crystal, symmetry, system, method, density of states within about 0.4 eV of the Fermi energy [states/eV per atom]
Co3Pd2CuSe8, R3m, "Bi substituting for Pd (4-fold site), 1 in 4", PBEsol, 0.512
BaPdGe2, R-3m, -, HSE06, 0.276